Simulation summary

[r²SCAN+rVV10] antipolar orthorhombic (Pbca) ZrO₂ doped with 6.25 cat.% Ba, charge-compensated by oxygen vacancies on 3.12% of the O sites, clamped to the polar phase's (111) plane at +2% biaxial strain, in its own lowest orientation, one quasi-random Zr30Ba2O62 cell: volume per cation = 35.22 Å^3, mean in-plane stress (tensile positive) = 6.2 GPa
[r²SCAN+rVV10] (Zn, Zr)-codoped w-GaN with Zn on 16.7% and Zr on 16.7% of cation sites, (0001) film at -2% biaxial strain, one quasi-random Ga32Zn8Zr8N48 cell, lowest unconstrained path found for polarization reversal in 48 formula units: transition-state cell volume normalized per cation site = 24.05 Å^3, transition-state c/a ratio = 1.693, theoretical band gap (at the transition state) = 1.8 eV
[r²SCAN+rVV10] (Mg, Hf)-codoped w-GaN with Mg on 8.33% and Hf on 8.33% of cation sites, (0001) film at -2% biaxial strain, one quasi-random Ga40Mg4Hf4N48 cell, uniform polarization reversal through the layered hexagonal structure: transition-state cell volume normalized per cation site = 22.49 Å^3, transition-state c/a ratio = 1.640, theoretical band gap (at the transition state) = 2.2 eV
[r²SCAN+rVV10] aluminum-doped Hf₀.₂₅Zr₀.₇₅O₂ in the polar Pca2_1 phase, Al on 12.5% of cation sites with compensating V_O on 3.12% of O sites, stress-free, one quasi-random Zr21Hf7Al4O62 cell (remark: a more distorted form of the stress-free polar phase is lower): volume per cation = 33.22 Å^3, average polar distortion amplitude per anion, measured from the fluorite positions = 0.172 Å